First-principles data

We ran DFT-r2SCAN on an H atom (of a hydroxyl; nearest O at 0.992 and 1.68 Å; its O has Ga at 1.99 Å (which has 5 O), In at 2.23 Å (6 O)) at interstitial H (charge -1; as a hydroxyl; nearest metals Ga at 2.5 Å, In at 2.6 Å, In at 2.7 Å, Ga at 2.8 Å and In at 3.1 Å) in amorphous oxide with a metal composition of In:Ga:Zn = 4:1:1 (remark: such values missed their lab check, which had only other elements; a learned potential made the glass; metals trap two of the electrons, and in HSE06 such forms are almost never as stable as charge +1; includes a lasting rearrangement of the glass) and found that its quadrupole coupling C_Q of ²H is 0.207 MHz and its field-gradient asymmetry η is 0.04. When the gas-phase dissociative ionization e⁻ + PtI → Pt⁺ + I + 2 e⁻ is calculated with B2GP-PLYP-D3(BJ)//ωB97X-D3(BJ) (remark: not checked against measurements; includes a large, rough spin-orbit shift), the thermochemical threshold energy at 0 K is 11.46 eV. We ran DFT-PBEsol on Ruddlesden-Popper Ca4Sn3O10 (stress-free, space group P21/c, the ideal Ruddlesden-Popper cell's axes a ≤ b, single domain at 0 K and fixed strain) (remark: not checked against measurements; the Ruddlesden-Popper cell can't hold tilts that may lower it) and found that its permittivity between fields of ±1 MV/cm (along c) is 16.6, its polarization induced by 1 MV/cm (along c) is 1.38 μC/cm² and its energy density stored at 1 MV/cm (along c) is 0.69 J/cm³. We ran RPBE ΔSCF on r²SCAN+rVV10 geometries on a surface Ni atom (bonded to 6 Si, and to Ru of the adsorbate; 1.2 Å below the adsorbate-free surface's top heavy atom) beside intact adsorbed RuO4 on bare Pnma-NiSi(010) (shortest cell edge along b) (coverage 0.89 per nm²) (remark: its lab check passed, but had no case like this; the thin slab distorts; the surface is metastable, as it has a lower form; partly dissociated, with a bond stretched by over 18%; its calibration, in a metal, may not carry over; at best metastable, as a reacted form is lower) and found that its core-level Ni 2p3/2 binding energy (from the Fermi level, calibrated to one measured line) is 853.16 eV. When the band of the O-H stretch of hydrogen-bonded OH bonded to Si (the lower in wavenumber of 2 such; one mode per cell) at the reacting site before the step O-H* + O-SiH3* → (O)2SiH2* + H2 (earlier: SiH3(NiPr2) binds at O-H and loses NiPr2 as HNiPr2) on amorphous SiO2 surface model (OH coverage = 4.1 nm⁻²) (1.5 nm² cell) is calculated with rev-vdW-DF2 (remark: one small patch, and a learned potential made the glass), the mean length of the stretching bonds is 0.990 Å. We ran HISS on Pd on Si's site in β-Si3N4 (P63/m) (net spin 2 μB at charge 0 and 3 μB at charge -1) (remark: the spin is unsure; such values missed their lab check) and found that its vertical emission energy if radiative (electron capture at charge 0) is 4.22 eV, its vertical photoionization energy (electron release from charge -1) is 5.72 eV, its vertical emission energy if radiative (hole capture at charge -1) is 0.90 eV and its vertical photoionization energy (hole release from charge 0) is 2.41 eV. We ran r²SCAN ΔSCF on r²SCAN+rVV10 geometries on a C atom (bonded to 3 H and Si; one of 3 alike) of intact adsorbed SiHMe3 on clean Cu(111) surface (coverage 1.14 per nm²) (remark: not checked against measurements; the hole is probably overscreened in this small cell) and found that its core-level C 1s binding-energy shift (relative to C bonded to 3 H and Si in gaseous SiHMe3, after adding the adsorbate-free surface's work function) is -0.47 eV and its final-state (screening) part of the C 1s shift (relative to C bonded to 3 H and Si in gaseous SiHMe3, after adding the adsorbate-free surface's work function) is -1.56 eV. When the gas-phase oxidative addition Rh(C2H4)(acac) + CH3CH2I → Rh(C2H4)(C2H5)(acac)I (acac: acetylacetonate) is calculated with PW6B95-D3(BJ)//ωB97X-D3(BJ) (remark: the same calculation in ωB97M-V missed its lab check on activation energies; backside and radical paths weren't searched), the activation enthalpy at 298 K (from separated reactants, singlet path) is -31.3 kJ/mol. When MoO(HCl)(NH2)Cl adsorbed on Mo/N-terminated β-Mo2N(001) is calculated with rev-vdW-DF2 (remark: some starts fell apart, so it may be short-lived), the shortest bond from adsorbate Mo to surface Mo is 2.66 Å, the shortest bond from adsorbate Cl to surface Mo is 2.51 Å, the shortest bond from adsorbate N to surface Mo is 2.12 Å, the shortest bond from adsorbate O to surface Mo is 2.03 Å, the longest Mo-Cl bond length within the adsorbate is 2.80 Å and the Cl-H bond length within the adsorbate is 1.30 Å. When an isolated ZrO2(111) slab of 5 cation planes built from the cubic P-43m phase (with 2 × (O replaced by NH) on each face per 45 Å² cell) is calculated with r²SCAN on r²SCAN+rVV10 geometries (remark: not checked against measurements; the film left that phase as it relaxed, and what it became depends on the search; sensitive to the arrangement of H), the magnitude of the difference between its faces' vacuum levels is 0.00 eV. When Pd4La3Ge4 (Immm) (r2SCAN structure, axes a < b < c) is calculated with r²SCAN + Boltzmann transport with a constant mean free path (remark: not checked against measurements), the transverse orbital magnetoresistance Δρ/ρ (averaged over three axes, with field times mean free path at 100 T nm) is 2.9 %, the transverse orbital magnetoresistance Δρ/ρ (averaged over three axes, with field times mean free path at 1000 T nm) is 71 %, the longitudinal orbital magnetoresistance Δρ/ρ (averaged over three axes, with field times mean free path at 100 T nm) is 0.99 % and the longitudinal orbital magnetoresistance Δρ/ρ (averaged over three axes, with field times mean free path at 1000 T nm) is 15 %. When tricarbonyl(trimethylenemethane)ruthenium adsorbed on a full inhibitor layer of acetic acid (bound by AcOH → C2H3O2* + H*; 3.2 per nm²) on bare C54-TiSi2(001) slab (1.57 nm² cell) is calculated with r²SCAN+rVV10 (remark: the slab has a lower form), the shortest distance from the molecule's O to the surface's Ti is 2.30 Å, the height of the precursor's Ru above the undisturbed layer's top heavy atom is 0.6 Å and the net Bader charge of the adsorbed molecule is -0.06 e. When the N_i–N_i pair in wurtzite gallium mononitride (charge +2, atom: N with 2 N at 1.29 to 1.37 Å and 1 Ga at 1.93 Å, part of the defect) is calculated with PBEsol ΔSCF on r²SCAN geometries (remark: such values missed their lab check; less sure, as charge may have moved towards the hole), the core-level N 1s binding-energy shift (relative to the perfect crystal) is 4.61 eV. We ran r²SCAN+rVV10 on polar Pca2₁ HfO2 with cation-site fractions of 6.25% Al and 6.25% Nb (stress-free, one quasi-random Hf28Al2Nb2O64 cell, uniform polarization reversal with the polar and spacer layers swapping roles) and found that its mean travel of the anions relative to the cations is 0.514 Å and its effective charge of an anion over its travel is -1.96 e. We ran PBE0-D3(BJ) on r²SCAN+rVV10 geometries on one CO2 molecule in low-k organosilicate glass (SiCOH) with a 2:3 CH3:Si ratio (Si27C18O45H54 supercell) (at one cell's bottleneck, centred 1.95 Å from the nearest atom of the undisturbed glass, closest contact O to H 2.27 Å) (remark: not checked against measurements; the glass is a bond-switching model) and found that its barrier to permeation (highest point of the easiest path through the glass, relative to the free gas) is -0.05 eV and its barrier to diffusion (highest point of the easiest path through the glass, relative to the lowest site) is 0.37 eV. When [Ni(NH3)(OH)(H2O)4]⁺ in aqueous solution (octahedral, triplet) is calculated with ωB97M-V/SMD//B3LYP-D4 with no outer waters, the Wiberg bond order from Ni to ammonia is 0.21, the Wiberg bond order from Ni to hydroxide is 0.27 and the Wiberg bond order from Ni to water is 0.14.